R3m InGaZnO4 with Sn substituted for 4% of the Ga atoms (4.9×10²⁰ cm⁻³), periodically doped crystal, Ga and Zn segregated by layer, neutral dopants, cell held at the pristine r2SCAN size and shape, no spin-orbit interaction by LAK on r2SCAN geometries (remark: the same calculation in HSE06 missed its lab check) -> theoretical energy gap change of the dopant-free host with an equal number of excess electrons in a homogeneous neutralizing background 0.006 eV, absorption-edge blueshift for the pristine host with as many added electrons and a uniform compensating background 0.773 eV, Drude effective mass of the pure host with as many conduction electrons on a homogeneous positive background 0.359 m0, unscreened plasma frequency of the undoped host with the same number of electrons in a jellium background 1.37 eV